Computed values

a-SiO2 (4.1 OH/nm²), reaction [C2H2N3]* + HfCp(NMe2)3 → NMe2* + [C2H2N3]Hf(C5H5)(NMe2)2 (HfCp(NMe2)3 = (cyclopentadienyl)tris(dimethylamido)hafnium) at a full inhibitor layer of 1,2,4-triazole (bound by triazole + OH* → C2H2N3* + H2O; 3.4 per nm²), less one molecule per cell,, supercell area 1.45 nm², p_gas = 10 Pa by transition-state theory on ωB97M-V//r2SCAN+rVV10 (remark: not checked against measurements; a higher saddle may lie on the way; an unconfirmed saddle; one patch of a glass that a learned potential made; the by-product is still bonded; the slab has a lower form; with estimated vibrations) -> base-10 logarithm of the per-site net rate in s⁻¹ at 150 °C, assuming no competing reactions 0.2, base-10 logarithm of the per-site net rate in s⁻¹ at 250 °C, assuming no competing reactions -0.6, base-10 logarithm of the per-site net rate in s⁻¹ at 350 °C, assuming no competing reactions -1.2